Formula; Space group; Theory; Calculated band gap [eV]; experimental value
Ca5SiO12P2; P2_12_12_1, orthorhombic; r²SCAN; 5.53; Ca5SiO12P2 (Pnma): optical gap 5.16 eV (powder, diffuse reflectance)
Na2In; C2221; HSE; 0.00; -